Calculated properties

* Mg2HfO4 (space group C2/m): r2SCAN mean Bader charge on magnesium atoms 1.75 e, mean Bader charge on hafnium atoms 2.72 e, mean Bader charge on oxygen atoms -1.55 e
* orthorhombic Cr3Ni (space group Cmmm, No. 65): r2SCAN absorption cross section per unit volume of a small sphere in water from 400 to 700 nm 8.8 μm²/μm³, absorption cross section per unit volume of a small sphere in water from 700 to 1350 nm 3.1 μm²/μm³
* cubic Sc6Mg2CS (space group Fm-3m, No. 225): r2SCAN mean Bader charge on scandium atoms 1.17 e, mean Bader charge on magnesium atoms -1.11 e, mean Bader charge on carbon atoms -2.82 e, mean Bader charge on sulfur atoms -1.99 e
* triclinic Bi5CoFe4O15 (space group P1, No. 1): HSE06 max. abs. magnetic moment per Fe atom (within atomic spheres) 3.81 μ_B, max. abs. magnetic moment per Co atom (within atomic spheres) 2.81 μ_B, max. abs. magnetic moment per O atom (within atomic spheres) 0.37 μ_B
* orthorhombic NpOF (space group Pmmn, No. 59): r2SCAN E_above_hull 0.0 meV per atom, cohesive energy (E_coh) 6.53 eV per atom, ρ 9.76 g/cm³, spin-orbit-corrected formation energy per atom -3.757 eV per atom
* orthorhombic BaSr2In4 (space group Immm, No. 71): r2SCAN enthalpy of formation -0.56 eV per atom
* orthorhombic V5Sn (space group Cmmm, No. 65): r²SCAN with spin–orbit coupling MAE/V 0.055 MJ/m³, magnetic anisotropy ΔE 0.010 meV per magnetic atom
* tetragonal Ni5Zn2Sn (space group I4/mmm, No. 139): r2SCAN hyperbolic window width 0.00 eV, mean interband ε″ (800–2500 nm) 37
* rhombohedral KLu(SeO4)2 (space group R-3, No. 148): r2SCAN Se 4p orbital occupancy per atom 1.4, Se 4p-band center vs. VBM (occupied states) -5.17 eV, O 2p orbital occupancy per atom 4.9, O 2p-band center vs. VBM (occupied states) -1.97 eV
* monoclinic CsNpBr6 (space group C2/c, No. 15): r²SCAN+rVV10 Np spin moment magnitude (with SOC) 2.17 μ_B, total spin magnetization with SOC 1.91 μB per formula unit
* tetragonal Ba2Ag4Zn3In (space group P-4m2, No. 115): r2SCAN stiffness coefficient c11 74.7 GPa, stiffness coefficient c12 29.4 GPa, stiffness coefficient c13 47.0 GPa, stiffness coefficient c33 60.3 GPa, stiffness coefficient c44 18.5 GPa, stiffness coefficient c66 3.0 GPa
* monoclinic CaAu11Sn (space group C2/m, No. 12): r2SCAN mean interband ε″ (800–2500 nm) 52
* orthorhombic NiPt2 (space group Cmcm, No. 63): r2SCAN theoretical energy gap including spin-orbit interaction 0.00 eV
* monoclinic C16H14CaN2O4 (space group C2/c, No. 15): r²SCAN+rVV10 stiffness coefficient c44 12.4 GPa, stiffness coefficient c55 4.5 GPa, stiffness coefficient c66 3.2 GPa, stiffness coefficient c15 -5.1 GPa, stiffness coefficient c25 -0.7 GPa, stiffness coefficient c35 4.6 GPa
* hexagonal Y2O2Te (yttrium oxytelluride) (space group P63/mmc, No. 194): r2SCAN EFG Vzz (Te) 15.2 ×10²¹ V/m², asymmetry parameter of the electric field gradient at Te 0.00
* monoclinic Fe2Co3 (space group C2/m, No. 12): r2SCAN V/N 11.3 Å3/atom